Relaxed structures from a DFT study of an N dangling bond (backed by two Si) near the interface of Si3N4 on Si(001)

They can include metastable forms and reference structures, such as a clean host or a free molecule. Learned potentials proposed many of the starting structures, and made any amorphous part.

A reaction's end (H20N72Si163), relaxed in r2SCAN:
255
Lattice="11.5491 0 0 0 11.5491 0 0.5542 0.4135 28.1478" pbc="T T T"
N 6.863 3.526 0.028
Si 6.564 8.945 0.043
N 11.403 5.023 0.095
N 6.56 10.633 0.123
H 0.111 5.986 0.276
N 4.04 3.93 0.467
N 4.16 0.218 0.574
Si 9.716 0.453 0.798
Si 9.923 4.555 0.98
Si 9.718 8.464 0.972
Si 2.482 3.456 1.147
Si 5.643 3.795 1.215
Si 2.551 11.514 1.239
Si 2.814 7.722 1.327
Si 5.649 11.41 1.413
Si 5.21 7.83 1.545
Si 9.967 2.366 2.218
Si 2.125 5.661 2.345
Si 9.768 6.387 2.377
Si 5.885 5.805 2.509
Si 9.631 10.202 2.484
Si 5.993 1.914 2.578
Si 2.164 9.634 2.578
Si 2.267 1.801 2.707
Si 5.717 9.674 2.93
Si 8.036 2.16 3.726
Si 0.183 6.054 3.701
Si 0.2 2.146 3.789
Si 7.872 6.049 3.772
Si 0.099 9.882 3.768
Si 3.966 5.77 3.888
Si 7.825 9.846 3.954
Si 4.146 1.928 4.056
Si 3.841 9.733 4.221
Si 0.18 4.108 5.11
Si 7.928 4.078 5.117
Si 0.166 7.925 5.143
Si 0.163 0.222 5.196
Si 7.892 0.268 5.228
Si 7.851 7.885 5.243
Si 4.045 3.926 5.302
Si 3.948 7.699 5.32
Si 4.004 0.12 5.495
Si 9.826 4.059 6.518
Si 9.807 0.179 6.603
Si 2.061 4.032 6.563
Si 6.019 4.032 6.561
Si 2.019 7.847 6.614
Si 5.929 7.838 6.601
Si 9.808 7.859 6.555
Si 2.011 0.203 6.69
Si 6.011 0.186 6.687
Si 9.809 2.152 7.918
Si 9.81 5.949 7.938
Si 5.975 2.148 7.98
Si 2.036 2.156 7.986
Si 2.052 5.932 7.96
Si 5.966 5.931 7.96
Si 2.065 9.768 7.976
Si 5.969 9.756 7.976
Si 9.803 9.768 7.953
Si 4.006 2.16 9.294
Si 7.907 2.153 9.318
Si 11.684 2.154 9.349
Si 7.885 5.95 9.314
Si 11.709 5.933 9.339
Si 4.006 5.958 9.286
Si 7.882 9.74 9.342
Si 4.017 9.776 9.307
Si 11.714 9.747 9.354
Si 4.014 0.191 10.592
Si 7.888 0.186 10.602
Si 11.713 0.179 10.625
Si 3.998 4.074 10.683
Si 7.879 4.069 10.717
Si 11.713 4.063 10.744
Si 4.013 7.847 10.699
Si 7.87 7.82 10.742
Si 11.724 7.818 10.748
Si 5.945 0.23 11.919
Si 2.102 0.208 11.954
Si 5.914 4.092 12.047
Si 9.796 11.677 11.965
Si 2.11 4.082 12.098
Si 9.795 4.075 12.094
Si 2.117 7.831 12.122
Si 5.915 7.832 12.101
Si 9.794 7.787 12.11
Si 5.88 2.132 13.314
Si 9.803 2.062 13.268
Si 2.075 9.858 13.325
Si 5.969 9.877 13.27
Si 2.143 2.104 13.352
Si 9.796 9.765 13.351
Si 2.14 5.932 13.604
Si 5.883 5.919 13.567
Si 9.801 5.922 13.597
Si 7.851 2.033 14.531
Si 11.726 2.027 14.594
Si 4.043 10.02 14.573
Si 7.856 9.758 14.663
Si 11.711 9.785 14.707
Si 4.022 2.192 14.79
Si 7.815 5.861 14.93
Si 11.762 5.926 14.99
Si 4.025 5.924 15.118
Si 7.845 11.729 15.921
Si 4.122 8.219 15.975
Si 11.644 11.728 16.02
Si 4.012 0.279 16.126
Si 7.866 3.748 16.087
Si 11.715 3.792 16.1
Si 7.783 7.902 16.138
Si 11.848 7.985 16.238
Si 3.994 3.8 16.574
H 9.678 9.856 17.083
Si 9.682 0.676 17.282
Si 9.798 3.141 17.286
Si 9.758 8.37 17.281
Si 2.361 8.678 17.399
Si 6.027 11.695 17.388
Si 1.993 11.786 17.402
Si 5.909 8.528 17.467
Si 6.166 3.202 17.648
Si 1.808 3.307 17.732
H 8.214 6.101 18.221
N 6.073 10.13 18.183
N 2.115 10.245 18.262
N 6.278 1.537 18.459
N 1.63 1.638 18.485
N 2.763 7.426 18.55
N 5.642 7.378 18.743
H 8.463 6.466 18.82
N 9.814 3.949 18.889
N 1.335 4.521 18.94
H 6.391 6.705 18.866
H 11.574 7.186 18.908
H 6.805 10.097 18.903
N 6.639 4.298 18.956
N 4.014 5.09 19.439
Si 4.172 6.824 19.409
N 11.137 9.903 19.444
Si 9.93 11.167 19.408
Si 1.349 7.329 19.545
Si 9.831 8.728 19.605
Si 8.226 4.045 19.675
Si 11.335 4.232 19.761
Si 1.251 10.149 19.795
Si 0.793 1.365 20.057
N 8.754 10.084 20.127
N 10.677 0.877 20.233
Si 6.415 1.674 20.22
Si 5.363 4.284 20.191
Si 2.467 4.885 20.269
H 10.059 1.661 20.41
N 7.825 2.602 20.625
N 1.632 8.729 20.553
N 5.1 2.688 20.703
N 0.526 2.923 20.669
N 1.744 6.328 20.821
N 1.6 11.532 20.812
H 4.008 10.245 20.875
N 9.3 7.753 20.968
H 6.131 8.656 21.037
N 8.396 5.034 21.087
N 4.158 7.165 21.186
N 10.956 5.058 21.268
N 5.995 0.549 21.508
Si 2.581 7.72 21.533
H 6.524 5.773 21.605
Si 8.355 9.211 21.596
N 5.781 5.088 21.667
Si 9.6 6.141 21.678
N 6.629 9.209 21.734
N 3.092 4.368 21.817
N 3.993 10.384 21.887
Si 11.257 3.481 22.05
Si 8.303 3.576 21.998
Si 4.888 1.783 22.16
Si 4.288 5.696 22.215
Si 2.659 11.464 22.235
Si 5.706 10.561 22.293
N 3.174 1.566 22.372
N 9.792 2.769 22.383
H 11.599 8.761 22.493
Si 2.509 3.099 22.84
H 11.032 11.563 22.801
N 11.311 7.962 23.048
N 2.415 8.07 23.119
N 0.826 3.034 23.224
N 8.971 9.53 23.228
N 9.29 6.41 23.412
N 7.997 3.797 23.71
N 5.447 2.024 23.817
Si 9.822 8.075 23.83
N 2.103 10.829 23.81
N 10.898 11.514 23.811
N 8.228 0.934 23.855
Si 9.112 2.403 23.905
N 4.222 5.94 23.919
Si 1.107 7.421 23.935
N 6.058 10.812 24.003
N 1.36 5.778 24.093
H 4.441 7.913 24.244
Si 9.234 11.071 24.176
Si 2.673 9.238 24.322
Si 6.594 0.872 24.443
N 3.088 3.521 24.378
H 0.599 5.264 24.528
Si 8.394 5.318 24.477
Si 2.829 5.195 24.748
N 4.307 8.813 24.696
Si 11.988 2.734 24.845
Si 0.805 11.531 24.776
N 7.046 6.293 24.886
Si 5.499 5.631 25.02
N 10.281 2.501 25.077
Si 4.472 2.787 25.07
N 1.408 8.423 25.33
Si 5.563 9.761 25.289
N 1.299 1.476 25.536
N 10.101 8.387 25.555
N 5.244 4.13 25.794
N 11.949 4.075 25.907
N 8.815 10.828 25.854
N 9.118 4.88 26.01
N 11.893 10.705 26.148
N 6.583 1 26.187
N 3.931 1.723 26.315
Si 10.307 3.716 26.252
N 6.987 8.832 26.283
Si 11.667 9.027 26.265
Si 6.772 7.068 26.444
Si 8.824 9.216 26.355
N 2.816 5.331 26.488
N 4.754 10.571 26.523
N 5.196 6.512 26.571
Si 2.312 1.709 26.941
Si 5.042 0.626 27.001
H 4.041 10.03 26.995
Si 8.008 11.931 27.03
Si 4.445 5.055 27.072
Si 1.419 4.569 27.162
H 10.257 3.252 27.636
Si 8.587 5.078 27.68
N 7.794 6.577 27.69
Si 12.002 11.069 27.826
N 9.04 1.321 27.898
N 2.061 3.174 27.94
H 2.987 8.322 28.045
N 11.607 9.24 28.032
N 2.042 11.876 27.996
H 7.754 2.971 28.12
H 8.387 7.307 28.076
N 8.846 8.995 28.065

A reaction's end (H20N72Si163), relaxed in r2SCAN:
255
Lattice="11.5491 0 0 0 11.5491 0 0.5542 0.4135 28.1478" pbc="T T T"
N 6.869 3.53 0.035
Si 6.577 8.949 0.048
N 11.411 5.028 0.092
N 6.573 10.637 0.133
H 0.117 5.991 0.276
N 4.047 3.94 0.467
N 4.168 0.223 0.58
Si 9.727 0.459 0.803
Si 9.932 4.557 0.981
Si 9.732 8.467 0.977
Si 2.489 3.464 1.147
Si 5.648 3.8 1.218
Si 2.559 11.521 1.244
Si 2.82 7.728 1.326
Si 5.656 11.413 1.42
Si 5.216 7.835 1.545
Si 9.974 2.37 2.222
Si 2.13 5.667 2.343
Si 9.776 6.39 2.378
Si 5.889 5.81 2.51
Si 9.638 10.206 2.486
Si 5.997 1.918 2.581
Si 2.168 9.638 2.578
Si 2.272 1.809 2.707
Si 5.72 9.675 2.934
Si 8.039 2.164 3.727
Si 0.188 6.057 3.703
Si 0.205 2.15 3.792
Si 7.876 6.053 3.771
Si 0.103 9.885 3.77
Si 3.968 5.775 3.888
Si 7.828 9.849 3.954
Si 4.149 1.932 4.059
Si 3.842 9.735 4.223
Si 0.181 4.111 5.112
Si 7.926 4.083 5.116
Si 0.166 7.927 5.144
Si 0.164 0.225 5.196
Si 7.891 0.272 5.226
Si 7.851 7.888 5.243
Si 4.044 3.93 5.301
Si 3.947 7.701 5.321
Si 4.002 0.123 5.495
Si 9.822 4.064 6.514
Si 9.805 0.181 6.6
Si 2.059 4.034 6.563
Si 6.016 4.035 6.56
Si 2.018 7.848 6.616
Si 5.927 7.84 6.601
Si 9.806 7.861 6.554
Si 2.009 0.204 6.69
Si 6.008 0.187 6.685
Si 9.8 2.155 7.911
Si 9.804 5.951 7.936
Si 2.03 2.156 7.984
Si 5.967 2.15 7.978
Si 2.046 5.933 7.961
Si 5.959 5.933 7.96
Si 2.059 9.769 7.976
Si 5.963 9.757 7.975
Si 9.797 9.771 7.95
Si 3.998 2.158 9.293
Si 7.898 2.153 9.313
Si 11.672 2.157 9.34
Si 7.878 5.95 9.312
Si 11.7 5.933 9.337
Si 3.999 5.958 9.287
Si 7.875 9.741 9.339
Si 4.01 9.777 9.306
Si 11.705 9.748 9.35
Si 4.002 0.189 10.593
Si 7.875 0.188 10.598
Si 11.695 0.184 10.614
Si 3.985 4.071 10.681
Si 7.867 4.067 10.714
Si 11.699 4.061 10.74
Si 4 7.849 10.698
Si 7.858 7.821 10.738
Si 11.711 7.819 10.743
Si 2.079 0.216 11.943
Si 5.935 0.226 11.919
Si 5.901 4.085 12.042
Si 9.782 11.677 11.959
Si 2.093 4.08 12.094
Si 9.781 4.068 12.091
Si 2.101 7.835 12.117
Si 5.903 7.831 12.098
Si 9.781 7.783 12.106
Si 5.869 2.127 13.314
Si 9.789 2.057 13.27
Si 9.774 9.764 13.342
Si 2.035 9.869 13.309
Si 5.953 9.873 13.274
Si 2.128 2.105 13.352
Si 2.118 5.932 13.595
Si 5.864 5.913 13.556
Si 9.784 5.915 13.59
Si 7.837 2.014 14.536
Si 4.003 10.045 14.541
Si 11.712 2.022 14.596
Si 7.845 9.742 14.667
Si 11.678 9.783 14.707
Si 4.011 2.195 14.789
Si 7.794 5.843 14.916
Si 11.741 5.924 14.985
Si 4.002 5.929 15.103
Si 4.054 8.238 15.921
Si 7.834 11.711 15.932
Si 11.625 11.724 16.023
Si 3.998 0.28 16.123
Si 7.858 3.739 16.08
Si 11.705 3.791 16.099
Si 7.75 7.869 16.131
Si 11.795 7.981 16.238
Si 3.984 3.804 16.573
H 9.577 9.787 17.156
Si 9.668 0.676 17.292
Si 9.787 3.151 17.288
Si 9.706 8.298 17.324
Si 5.845 8.528 17.381
Si 2.31 8.666 17.382
Si 6.011 11.68 17.396
Si 1.981 11.78 17.397
Si 6.167 3.204 17.647
Si 1.799 3.307 17.733
N 6.031 10.096 18.175
N 2.104 10.237 18.254
H 6.158 6.481 18.444
N 6.278 1.533 18.461
N 1.622 1.634 18.479
N 5.507 7.26 18.512
N 2.683 7.407 18.53
N 9.802 3.993 18.879
N 6.644 4.33 18.947
N 1.323 4.521 18.944
H 6.773 10.036 18.884
H 11.517 7.178 18.973
Si 4.107 6.794 19.348
N 3.991 5.063 19.433
N 11.139 9.888 19.432
Si 9.927 11.147 19.407
Si 1.31 7.328 19.572
Si 9.845 8.705 19.635
Si 8.226 4.072 19.682
Si 11.328 4.232 19.764
Si 1.252 10.145 19.792
Si 0.79 1.356 20.051
H 6.818 7.216 20.069
N 8.762 10.062 20.144
N 10.677 0.858 20.231
Si 6.425 1.678 20.221
Si 5.359 4.286 20.187
Si 2.453 4.874 20.277
H 10.058 1.639 20.421
H 7.448 6.993 20.38
N 7.828 2.622 20.619
N 1.627 8.731 20.565
N 5.106 2.688 20.697
N 0.516 2.912 20.661
N 1.754 6.329 20.832
N 1.608 11.53 20.808
H 4.04 10.261 20.874
N 9.388 7.77 21.037
N 8.424 5.042 21.103
N 4.174 7.167 21.136
H 6.119 8.602 21.18
N 10.977 5.05 21.282
N 6.016 0.56 21.518
Si 2.603 7.727 21.524
H 6.513 5.767 21.593
Si 8.381 9.214 21.628
N 5.781 5.073 21.668
Si 9.639 6.141 21.707
N 3.092 4.367 21.82
N 6.651 9.223 21.785
N 4.013 10.392 21.887
Si 8.319 3.579 22.001
Si 11.266 3.468 22.052
Si 4.903 1.791 22.164
Si 4.293 5.696 22.201
Si 2.672 11.466 22.232
Si 5.723 10.577 22.312
N 3.189 1.567 22.373
N 9.8 2.757 22.385
H 11.619 8.745 22.479
Si 2.521 3.096 22.845
H 11.044 11.566 22.811
N 11.342 7.972 23.073
N 2.448 8.072 23.116
N 0.837 3.026 23.224
N 8.997 9.538 23.255
N 9.322 6.409 23.437
N 8.015 3.802 23.714
N 5.462 2.036 23.821
Si 9.851 8.08 23.847
N 2.12 10.831 23.809
N 10.915 11.525 23.822
N 8.241 0.938 23.87
Si 9.124 2.406 23.912
N 4.237 5.943 23.909
Si 1.141 7.426 23.94
N 6.065 10.832 24.02
N 1.379 5.781 24.089
H 4.468 7.92 24.246
Si 9.253 11.079 24.195
Si 2.699 9.243 24.321
N 3.1 3.523 24.381
Si 6.607 0.885 24.456
H 0.614 5.272 24.521
Si 8.411 5.32 24.487
Si 2.845 5.198 24.746
N 4.332 8.821 24.695
Si 12 2.736 24.848
Si 0.824 11.534 24.779
N 7.061 6.297 24.886
Si 5.511 5.639 25.015
N 10.294 2.505 25.082
Si 4.485 2.794 25.074
N 1.441 8.426 25.337
Si 5.581 9.77 25.298
N 1.314 1.481 25.539
N 10.125 8.391 25.57
N 5.254 4.14 25.794
N 11.962 4.083 25.902
N 8.835 10.836 25.871
N 9.127 4.877 26.021
N 6.595 1.009 26.2
N 11.917 10.706 26.152
N 3.944 1.729 26.32
Si 10.323 3.72 26.258
N 7.005 8.839 26.287
Si 11.694 9.028 26.271
Si 6.785 7.074 26.444
Si 8.845 9.221 26.365
N 2.828 5.338 26.486
N 4.768 10.575 26.533
N 5.207 6.521 26.566
Si 2.324 1.716 26.945
Si 5.053 0.631 27.008
H 4.06 10.031 27.01
Si 8.02 11.938 27.042
Si 4.456 5.066 27.071
Si 1.43 4.576 27.16
H 10.288 3.256 27.643
Si 8.594 5.08 27.687
N 7.803 6.581 27.693
Si 12.016 11.074 27.83
N 9.049 1.334 27.908
N 2.071 3.182 27.939
H 2.993 8.325 28.043
N 11.623 9.244 28.038
N 2.053 11.884 28
H 7.764 2.975 28.13
H 8.396 7.309 28.079
N 8.858 8.996 28.074

A reaction's end (H20N72Si163), relaxed in r2SCAN:
255
Lattice="11.5491 0 0 0 11.5491 0 0.5542 0.4135 28.1478" pbc="T T T"
N 6.857 3.524 0.034
Si 6.566 8.947 0.043
N 11.403 5.02 0.095
N 6.558 10.636 0.121
H 0.106 5.985 0.273
N 4.036 3.934 0.476
N 4.159 0.22 0.573
Si 9.715 0.453 0.798
Si 9.927 4.547 0.984
Si 9.721 8.465 0.972
Si 2.477 3.456 1.151
Si 5.64 3.796 1.222
Si 2.551 11.515 1.239
Si 2.815 7.722 1.327
Si 5.648 11.412 1.412
Si 5.211 7.831 1.544
Si 9.967 2.362 2.222
Si 2.124 5.662 2.345
Si 9.769 6.385 2.375
Si 5.885 5.807 2.511
Si 9.632 10.202 2.484
Si 5.992 1.913 2.581
Si 2.164 9.634 2.577
Si 2.266 1.8 2.708
Si 5.717 9.675 2.929
Si 8.035 2.16 3.728
Si 0.183 6.054 3.702
Si 0.2 2.144 3.792
Si 7.873 6.049 3.772
Si 0.1 9.883 3.768
Si 3.965 5.771 3.889
Si 7.825 9.847 3.953
Si 4.144 1.928 4.058
Si 3.841 9.733 4.22
Si 0.181 4.107 5.11
Si 7.928 4.078 5.117
Si 0.165 7.925 5.142
Si 0.164 0.221 5.197
Si 7.892 0.268 5.227
Si 7.852 7.886 5.242
Si 4.045 3.926 5.302
Si 3.948 7.699 5.319
Si 4.003 0.12 5.495
Si 9.826 4.059 6.517
Si 9.807 0.179 6.602
Si 2.061 4.031 6.563
Si 6.018 4.032 6.56
Si 2.019 7.847 6.612
Si 5.929 7.838 6.599
Si 9.808 7.86 6.553
Si 2.011 0.201 6.69
Si 6.011 0.186 6.686
Si 9.81 2.152 7.917
Si 9.811 5.95 7.935
Si 5.975 2.148 7.98
Si 2.037 2.154 7.986
Si 2.052 5.933 7.958
Si 5.966 5.932 7.958
Si 2.065 9.767 7.976
Si 5.97 9.756 7.974
Si 9.804 9.769 7.952
Si 4.006 2.157 9.294
Si 7.908 2.152 9.316
Si 11.684 2.152 9.349
Si 11.71 5.935 9.336
Si 4.006 5.959 9.284
Si 7.886 5.951 9.311
Si 7.882 9.741 9.34
Si 4.017 9.776 9.305
Si 11.714 9.746 9.352
Si 4.015 0.187 10.593
Si 7.889 0.186 10.601
Si 11.714 0.177 10.625
Si 3.996 4.074 10.678
Si 7.879 4.07 10.713
Si 11.713 4.064 10.74
Si 4.013 7.848 10.697
Si 7.871 7.821 10.738
Si 11.724 7.819 10.746
Si 5.948 0.225 11.92
Si 2.103 0.206 11.956
Si 5.913 4.09 12.039
Si 9.797 11.675 11.964
Si 2.108 4.084 12.093
Si 9.795 4.077 12.09
Si 2.117 7.834 12.119
Si 5.916 7.831 12.097
Si 9.794 7.787 12.107
Si 2.144 2.107 13.347
Si 5.882 2.132 13.307
Si 9.807 2.064 13.261
Si 2.075 9.857 13.329
Si 5.977 9.872 13.274
Si 9.794 9.762 13.352
Si 2.138 5.935 13.598
Si 5.881 5.916 13.556
Si 9.799 5.923 13.593
Si 7.854 2.025 14.52
Si 11.727 2.029 14.589
Si 4.049 10.021 14.57
Si 7.862 9.739 14.676
Si 11.707 9.784 14.711
Si 4.024 2.199 14.782
Si 7.808 5.852 14.921
Si 11.761 5.932 14.985
Si 4.025 5.928 15.109
Si 7.851 11.726 15.913
Si 4.121 8.218 15.973
Si 11.644 11.732 16.017
Si 4.018 0.287 16.114
Si 7.869 3.745 16.07
Si 11.721 3.798 16.091
Si 7.767 7.87 16.151
Si 11.836 7.986 16.244
Si 3.999 3.812 16.564
H 9.604 9.792 17.134
Si 9.682 0.682 17.275
Si 9.8 3.159 17.275
Si 9.738 8.304 17.31
Si 2.358 8.688 17.39
Si 6.032 11.71 17.378
Si 2 11.797 17.389
Si 5.903 8.54 17.466
Si 6.175 3.219 17.635
Si 1.814 3.322 17.726
N 6.067 10.147 18.167
N 2.122 10.258 18.251
N 6.276 1.554 18.448
N 1.643 1.652 18.471
N 2.769 7.439 18.541
N 5.639 7.411 18.752
N 9.812 4.003 18.864
N 6.655 4.327 18.936
N 1.338 4.537 18.935
H 11.579 7.197 18.899
H 6.741 10.106 18.94
H 6.453 6.899 19.073
Si 4.176 6.853 19.413
N 11.146 9.888 19.422
Si 9.94 11.151 19.385
N 4.017 5.12 19.465
Si 1.353 7.348 19.534
Si 9.836 8.71 19.62
Si 8.228 4.068 19.66
Si 11.335 4.25 19.755
Si 1.254 10.161 19.781
Si 0.797 1.373 20.034
N 8.778 10.08 20.128
N 10.686 0.875 20.192
Si 6.431 1.691 20.207
Si 5.375 4.317 20.171
H 10.06 1.658 20.343
Si 2.456 4.903 20.272
N 1.64 8.748 20.544
N 7.863 2.595 20.588
N 0.52 2.927 20.648
N 5.134 2.722 20.7
N 1.734 6.349 20.814
N 1.6 11.545 20.8
H 4.003 10.242 20.871
N 9.291 7.749 20.984
N 8.41 5.009 21.093
N 4.149 7.19 21.186
H 6.057 8.57 21.246
N 10.958 5.054 21.276
N 6.005 0.59 21.512
Si 2.57 7.736 21.528
N 5.74 5.155 21.622
Si 8.341 9.216 21.584
Si 9.592 6.137 21.689
N 6.616 9.316 21.651
N 3.039 4.39 21.826
N 3.991 10.41 21.878
Si 8.393 3.533 21.961
Si 11.276 3.473 22.042
Si 4.895 1.813 22.152
Si 4.262 5.719 22.207
H 6.865 6.818 22.217
Si 2.658 11.482 22.224
H 6.314 4.663 22.289
Si 5.698 10.607 22.275
N 3.183 1.583 22.36
N 9.835 2.712 22.386
H 11.603 8.789 22.509
Si 2.509 3.109 22.84
H 7.003 7.261 22.792
H 11.023 11.562 22.801
N 11.318 7.979 23.048
N 2.418 8.077 23.118
N 0.831 3.024 23.223
N 8.957 9.517 23.23
N 9.337 6.389 23.44
N 8.022 3.796 23.668
N 5.454 2.055 23.814
Si 9.83 8.072 23.832
N 2.101 10.84 23.801
N 10.891 11.504 23.811
N 8.225 0.93 23.856
Si 9.123 2.387 23.906
N 4.241 5.935 23.919
Si 1.111 7.43 23.936
N 6.038 10.836 23.999
N 1.365 5.788 24.098
H 4.443 7.918 24.238
Si 9.226 11.06 24.176
Si 2.676 9.25 24.315
Si 6.59 0.886 24.443
N 3.088 3.528 24.38
H 0.603 5.272 24.528
Si 8.421 5.305 24.485
N 4.31 8.819 24.688
Si 11.993 2.734 24.843
Si 2.834 5.201 24.75
Si 0.801 11.532 24.773
N 7.068 6.258 24.93
Si 5.503 5.639 25.042
N 10.287 2.495 25.08
Si 4.47 2.795 25.075
N 1.415 8.435 25.329
Si 5.562 9.771 25.28
N 1.301 1.476 25.534
N 10.106 8.39 25.557
N 5.238 4.136 25.806
N 11.954 4.076 25.902
N 8.811 10.827 25.854
N 9.121 4.852 26.022
N 11.891 10.71 26.149
N 6.582 1.008 26.187
N 3.93 1.722 26.312
Si 10.319 3.7 26.265
N 6.993 8.827 26.282
Si 11.671 9.032 26.265
Si 8.826 9.215 26.357
N 2.817 5.339 26.492
Si 6.784 7.063 26.466
N 4.757 10.571 26.524
N 5.199 6.52 26.586
Si 2.312 1.709 26.94
Si 5.043 0.627 27.001
H 4.057 10.023 27.005
Si 8.007 11.932 27.028
Si 4.441 5.062 27.084
Si 1.421 4.57 27.16
H 10.296 3.238 27.649
Si 8.589 5.067 27.689
N 7.808 6.573 27.709
Si 12.002 11.072 27.827
N 9.04 1.323 27.896
N 2.063 3.175 27.937
H 2.988 8.321 28.044
N 11.61 9.243 28.032
N 2.042 11.877 27.996
H 7.744 2.967 28.123
H 8.395 7.299 28.106
N 8.848 8.999 28.067
